Calculated properties

Ti2CrIr [P4/mmm], Ag(Ir), 1/8 substitution
functional: SevenNet-l3i5 (machine-learned potential)
substitution energy: 2.88 eV

Ca3AuAl3Ge2 [P31m], Zn(Al), 1/9 substitution
functional: DFT-HSE06
substitution energy: 0.08 eV

double perovskite Sr2AlTaO6 [Fm-3m], Pb substituting for Ta, 1 in 4
functional: SevenNet-l3i5 (machine-learned potential)
substitution energy: 9.42 eV

La3Ir7Pt2 [C2/m], Hf(La) (16-fold site), 1/9 substitution
functional: DFT-r2SCAN
substitution energy: 0.22 eV

Al4Zr2C5 [R-3m], Mn(Al) (site 1 of 2), 1/12 substitution
functional: PET-OMat-S (machine-learned potential)
substitution energy: 0.86 eV

Ca3PtZn3 [P-1], Fe(Pt), 1/4 substitution
functional: PET-OMat-S (machine-learned potential)
substitution energy: 2.93 eV

Zr6AuAg [Pm-3], Zn(Ag), 1/4 substitution
functional: DFT-PBEsol
substitution energy: -0.39 eV

Mg2Mo3O8 [P63mc], Zr substituting for Mg (4-fold site), 1 in 4
functional: DFT-r2SCAN
remark: doubtful: this method may have relaxed the cell to another structure than the given one
substitution energy: -0.11 eV